Calculated properties

## Co5RuZr6 in Cmmm, orthorhombic
DFT-r2SCAN results
remark: metallic, and in good metals electrons carry most of the heat
Pugh's ratio B/G: 2.08
longitudinal acoustic velocity: 5.45 km/s
vt: 2.95 km/s
vm: 3.29 km/s
Debye temperature θD: 384 K
κL,min: 0.97 W/m-K

## C9H24Cl2N2O in P-1, triclinic
r2SCAN+rVV10 results
elastic constant C24: -0.7 GPa
elastic constant C25: 1.1 GPa
elastic constant C26: -2.2 GPa
elastic constant C34: 0.4 GPa
elastic constant C35: -1.3 GPa
elastic constant C36: -1.1 GPa